DFT results

Calculations on N4Zr3 in C2/m with PET-OMAD-S (machine-learned potential) yield a K0 of 188 GPa. In experiments on N4Zr3 (cubic (c-N4Zr3), I-43d), the bulk modulus is 219 GPa. Calculations on Li2SSe2Sn in Imm2 with LC-ωPBE yield a K0 of 35 GPa.